- VBr3 (#70): r2SCAN+U+rVV10 cell volume per atom 27.5 A^3/atom